{"formula": "MoP", "sg": "P-6m2", "case": "N trapped at a vacancy of P", "xc": "PBEsol on rescaled r²SCAN geometries", "remark": "not checked against measurements", "log10 of the vacancy concentration per host atom required to trap 50% of the N at 100 °C": -50.4, "log10 of the vacancy concentration per host atom required to trap 50% of the N at 400 °C": -28.4, "log10 of the vacancy concentration per host atom required to trap 50% of the N at 800 °C": -18.2}
{"formula": "Re", "sg": "P6_3/mmc", "case": "N trapped at a vacancy", "xc": "r2SCAN meta-GGA", "remark": "not checked against measurements", "log10 of the vacancy concentration per host atom required to trap 50% of the N at 100 °C": -14.0, "log10 of the vacancy concentration per host atom required to trap 50% of the N at 400 °C": -8.1, "log10 of the vacancy concentration per host atom required to trap 50% of the N at 800 °C": -5.4}